Computed values

Experimentally, ZrCo2 (Fd-3m) has a bulk modulus of 153 GPa. C15 ZrCo2 (Fd-3m, no. 227) (no spin) was studied in PBE, where its bulk modulus equals 189 GPa.
tetragonal CsCo2As2 (I4/mmm, no. 139) was studied in r2SCAN, where its bulk modulus equals 53 GPa.
hexagonal YBeSi (P6_3/mmc, no. 194) was studied in r2SCAN, where its bulk modulus equals 98 GPa.
Within r2SCAN, hexagonal LiIr (P6_3/mmc, no. 194) is found to have a bulk modulus of 157 GPa.